First-principles data

* GaN(0001) with 0.75 ML Cl (relative to top-layer Ga), reaction Ga(OiPr)* + Cl* + iPrOH(g) → Ga(OiPr)2* + HCl(g) at a top Ga atom (originally bonded to 3 N and 2 Cl), in-plane supercell area: 1.05 nm2: HSE06-D3(BJ)//r²SCAN+rVV10 (remark: not checked against measurements; a state may be metastable; the polar slab has an unscreened field) ligand uptake energy (negative = exothermic) 0.90 eV
* fluorinated anatase TiO2(101), with 10.3 F per nm², reaction Ti(NMe2)3* + F* + HNMe2(g) → Ti(NMe2)4* + HF(g) at a top Ti atom (originally bonded to 4 O and 2 F), 1.16 nm² cell: RPBE//r²SCAN+rVV10 (remark: not checked against measurements; a state may be metastable) ligand uptake energy (negative = exothermic) 3.20 eV
* fluorine-terminated bixbyite-type Y2O3(111) with a F surface density of 3.1 nm⁻², reaction Y* + F* + HI(g) → YI* + HF(g) at a top Y atom (originally bonded to 3 O and 3 F), in-plane supercell area: 1.94 nm2: RPBE//r²SCAN+rVV10 (remark: not checked against measurements; a state may be metastable) ligand uptake energy (negative = exothermic) 0.37 eV
* 5-fold site on the ScF3(100) surface, reaction Sc* + F* + CH3SH(g) → Sc(SCH3)* + HF(g) at a top Sc atom (originally bonded to 5 F), in-plane supercell area: 1.62 nm2: HSE06-D3(BJ)//r²SCAN+rVV10 (remark: not checked against measurements; includes a rearrangement of the surface) ligand uptake energy (negative = exothermic) 0.49 eV
* chlorinated m-HfO2(-111) with 9.2 Cl/nm², reaction Hf(CH3COO)2* + Cl* + CH3COOH(g) → Hf(CH3COO)3* + HCl(g) at a top Hf atom (originally bonded to 4 O and 3 Cl), in-plane supercell area: 1.31 nm2: r²SCAN+rVV10 (remark: not checked against measurements; includes the strain of a crowded layer; may include a rearrangement of the surface) ligand uptake energy (negative = exothermic) -0.78 eV
* fluorinated (-111) surface of monoclinic HfO2 with 18.3 F atoms per nm², reaction Hf* + F* + CH3SH(g) → Hf(SCH3)* + HF(g) at a top Hf atom (originally bonded to 6 F; already out on the surface, 6.3 Å from its lattice site), restructured surface, 1.31 nm² supercell: ωB97M-V//r²SCAN+rVV10 (remark: not checked against measurements; the surface has many rebuilt forms, and lower ones may exist; the surface is metastable, as it has a lower form) ligand uptake energy (negative = exothermic) 0.93 eV
* α-AlF3(01-12) with one added AlF3 unit, reaction Al(PEt3)* + PEt3(g) → Al(PEt3)2* at the added Al atom (originally bonded to 5 F), 1.92 nm² cell: ωB97M-V//r²SCAN+rVV10 (remark: not checked against measurements; a state may be metastable) ligand uptake energy (negative = exothermic) -1.56 eV
* α-PdCl2(110), reaction Pd* + en(g) → Pd(en)* (en = ethylenediamine) at a top Pd atom (originally bonded to 4 Cl), 1.55 nm² cell: RPBE//r²SCAN+rVV10 (remark: not checked against measurements) ligand uptake energy (negative = exothermic) -0.75 eV
* YF3(010) with one added YF3 unit, reaction Y(CH3)* + F* + Al(CH3)3(g) → Y(CH3)2* + AlF(CH3)2(g) at the added Y atom (originally bonded to 6 F), 1.66 nm² cell: ωB97M-V//r²SCAN+rVV10 (remark: not checked against measurements) ligand uptake energy (negative = exothermic) 0.89 eV
* bare CoO(100), reaction CoCl2* + PMe3(g) → CoCl2(PMe3)* at a top Co atom (originally bonded to 5 O), 1.42 nm² cell: r²SCAN+rVV10 (remark: not checked against measurements; includes a rearrangement of the surface) ligand uptake energy (negative = exothermic) -1.46 eV
* bare α-Al2O3(0001), reaction AlCl3* + N2H4(g) → AlCl3(N2H4)* at a top Al atom (originally bonded to 3 O), 1.37 nm² cell: r²SCAN+rVV10 (remark: not checked against measurements; a state may be metastable) ligand uptake energy (negative = exothermic) 0.97 eV
* (001) facet of CuCl2, reaction Cu* + PEt3(g) → Cu(PEt3)* at a top Cu atom (originally bonded to 4 Cl), in-plane supercell area: 1.67 nm2: r²SCAN+rVV10 (remark: not checked against measurements; a lower magnetic state may exist; a state may be metastable) ligand uptake energy (negative = exothermic) -1.03 eV
* ZrF4 in amorphous form, reaction Zr* + F* + C2H6(g) → Zr(C2H5)* + HF(g) at a top Zr atom (originally bonded to 6 F), in-plane supercell area: 1.39 nm2: r²SCAN+rVV10 (remark: not checked against measurements; one site of one small amorphous model) ligand uptake energy (negative = exothermic) 2.32 eV
* (110) facet of MgF2, reaction Mg(tfac)* + F* + Htfac(g) → Mg(tfac)2* + HF(g) (tfac = trifluoroacetylacetonate) at a top Mg atom (originally bonded to 5 F), in-plane supercell area: 1.58 nm2: HSE06-D3(BJ)//r²SCAN+rVV10 (remark: not checked against measurements; a state may be metastable) ligand uptake energy (negative = exothermic) 0.57 eV
* amorphous SiO2 bearing 1.4 free OH groups per nm², reaction Si(OCH3)* + CH3OH(g) → Si(OCH3)2* + H* (on O) at a top Si atom (originally bonded to 4 O), in-plane supercell area: 1.45 nm2: RPBE//r²SCAN+rVV10 (remark: not checked against measurements; a state may be metastable; another Si also takes a fifth neighbour, which the equation doesn't show; one patch of a glass that a learned potential made; the site is in a strained three-membered ring; the surface is metastable, as it has a lower form) ligand uptake energy (negative = exothermic) -0.50 eV
* (111) face of β-PbF2, reaction Pb* + F* + H2(g) → PbH* + HF(g) at a top Pb atom (originally bonded to 7 F), in-plane supercell area: 1.35 nm2: r²SCAN+rVV10 (remark: not checked against measurements; may include a rearrangement of the surface) ligand uptake energy (negative = exothermic) 1.69 eV